DFT results

Crystal, Symmetry, Method, Remark, Sc₃Si₅–Sc₃Sn₅ mixing energy (P6̄2m endmembers as reference) [meV atom⁻¹]
Sn₄Sc₃Si, "P6̄, no. 174", PET-OMAD-S (machine-learned potential), doubtful: the cell and its end members may not have kept one structure, 27.11